DFT results

We ran rVV10 on rhombohedral Cu2TeI6 (R-3, #148) (remark: without LO-TO splitting) and found that its highest optical phonon frequency at Γ is 174 cm^-1.
We ran HSE on monoclinic Ti2ZrC (C2/m, #12) and found that its mean atomic volume is 16 Å³/atom.